Computed values

Within DFT (r2SCAN), Sc8As3NS3 (R-3m) is found to have a volume of 19.3 Å³ per atom.

Within DFT (r2SCAN), Ti3MoCo2 (P4/mmm) is found to have a volume of 14.1 Å³ per atom.